Computed values

We ran r²SCAN+rVV10 on a C atom (in C4H8O; bonded to 2 H and 2 C; one of 2 alike) of reacted butanal (turned into C5H11O (with CH3 from the slab, on Si)) on trimethylsilylated α-cristobalite SiO$_{2}$(101) (2.4 OSiMe3/nm², 2.4 OH/nm²) (surface coverage 0.61 nm⁻²) (remark: one of several forms of this termination; other products may be lower) and found that its shortest bond length C-H is 1.09 Å, its longest bond length C-H is 1.10 Å, its bond length C-C is 1.52 Å and its height above the adsorbate-free surface's top heavy atom is 2.3 Å.
We ran ωB97M-V//ωB97X-D3(BJ) on the gas-phase dissociation NMe2Pr⁺ → nPr + NMe2⁺ (parent molecule: N,N-dimethylpropylamine) (remark: not checked against measurements; a ground state's spin is unsure; the ion is taken intact, though it has a lower isomer) and found that its dissociation energy at 0 K is 4.55 eV.
When Ni2In3 [P-3m1] (r2SCAN structure) is calculated with r²SCAN + spin-orbit coupling, the ballistic conductance per area (across the (0001) plane) is 0.424 ×10¹⁵ S/m², the ballistic conductance per area (across the (10-10) plane) is 0.550 ×10¹⁵ S/m², the ballistic conductance per area (across the (11-20) plane) is 0.538 ×10¹⁵ S/m² and the ballistic conductance per area (across the (10-11) plane) is 0.521 ×10¹⁵ S/m².
When diffusion of the pair of substitutional As and a vacancy on Si sites along the Σ13 (510)[001] symmetric tilt grain boundary in diamond-cubic Si (charge state of the defect: 0) is calculated with r²SCAN (remark: not checked against measurements), the segregation energy from the same defect in bulk Si (negative if bound) is -1.36 eV.
We ran PBEsol ΔSCF on r²SCAN+rVV10 geometries on a surface Zn atom (bonded to 3 O, and to N of the adsorbate; 1.1 Å below the adsorbate-free surface's top heavy atom) beside reacted ZrCp(NMe2)3 (split into C9H17N2Zr (on O and Zn) and C2H6N (on Ga)) on clean amorphous InGaZnO$_{4}$ (surface coverage 0.86 nm⁻²) (remark: its lab check passed, but had no case like this; one small patch, and a learned potential made the glass; other products may be lower) and found that its core-level Zn 2p3/2 binding-energy shift (relative to the substrate's own line) is 0.36 eV.
When the reaction Al(py)* + 3 F* → Al vacancy + AlF3(py)(g) (py = pyridine) at a top Al atom (originally bonded to 2 O and 2 F) on amorphous Al$_{2}$O$_{3}$ with 7.2×10¹⁴ F atoms/cm² (surface area of 1.11 nm² per cell) is calculated with ωB97M-V//r²SCAN+rVV10 (remark: not checked against measurements; one patch of a glass that a learned potential made; the surface is metastable, as it has a lower form), the desorption energy of the etch product is 3.18 eV.
We ran RPBE//rev-vdW-DF2 on the reaction MoF* → Mo* + F* on Mo(110) precovered with 10.7 F per nm² (in-plane cell area 1.12 nm²) (remark: this method puts whole depositions too far uphill; the layer rearranges into a higher form than its reference, and a lower one may exist; the layer has a lower arrangement that the search missed) and found that its reaction energy (each species adsorbed separately) is 0.27 eV.
We ran PBEsol (partly with r²SCAN force constants) + T-matrix and Boltzmann transport on germanium replacing silicon in β-trisilicon tetranitride [P6$_{3}$/m, hexagonal] (neutral, defect concentration 1 × 10²⁰ cm⁻³) (remark: the same calculation in r2SCAN missed its lab check; this method makes the pure crystal's conductivity far too high) and found that its mean phonon-defect scattering rate (2 THz) is 0.65 ns⁻¹, its mean phonon-defect scattering rate (3 THz) is 6.7 ns⁻¹, its mean phonon-defect scattering rate (4 THz) is 23 ns⁻¹, its mean phonon-defect scattering rate (6 THz) is 150 ns⁻¹, its mean phonon-defect scattering rate (8 THz) is 94 ns⁻¹ and its mean phonon-defect scattering rate (12 THz) is 79 ns⁻¹.
We ran HISS on substitutional F at the O site in a-InGaZnO with In:Ga:Zn = 3:1:1 (O site, originally CN = 3 with r(O–In) = 2.03, 2.06, 2.09 Å) (remark: a learned potential made the glass; not checked against measurements; one site in one model; includes a lasting rearrangement of the glass) and found that its transition level below conduction band (+1/-1) is -1.01 eV.
We ran HSE06 (partly with r²SCAN force constants) + T-matrix and Boltzmann transport on In on Ge's site in diamond-cubic Ge [Fd-3m] (charge -1, no free-carrier scattering, 1e20 defects/cm³) (remark: the same calculation in r2SCAN missed its lab check on dopants that give free carriers) and found that its lattice thermal conductivity at 300 K (free paths limited by boundaries to 20 nm) is 7.30 W/(m K), its lattice thermal conductivity at 300 K (free paths limited by boundaries to 100 nm) is 14.6 W/(m K) and its lattice thermal conductivity at 300 K (free paths limited by boundaries to 1000 nm) is 25.8 W/(m K).
When N on O's site next to a vacancy of O in monoclinic HfO2 [P21/c] (charge 0, spin 1/2, on the O site with 4 Hf at a mean 2.20 Å and the O site with 3 Hf at a mean 2.08 Å, about C1 symmetry, nucleus: Hf with 6 O at 2.06 to 2.25 Å and 1 N at 2.19 Å, 6.16 Å from the atom with the most spin) is calculated with HSE06 (remark: hardly checked against measurements for such a metal; the orbital term is left out, and may be large; the isotropic part lacks core polarization), the principal ¹⁷⁷Hf hyperfine value (smallest in size) is 17.8 MHz, the principal ¹⁷⁷Hf hyperfine value (middle in size) is 18.4 MHz and the principal ¹⁷⁷Hf hyperfine value (largest in size) is 20.6 MHz.
When the gas-phase dissociative electron attachment e⁻ + FeBr → Fe⁻ + Br is calculated with ωB97M-V//ωB97X-D3(BJ) (remark: not checked against measurements; unsure, as CCSD(T) disagrees; includes a large, rough spin-orbit shift; a ground state's spin is unsure), the thermochemical threshold energy at 0 K is 2.55 eV.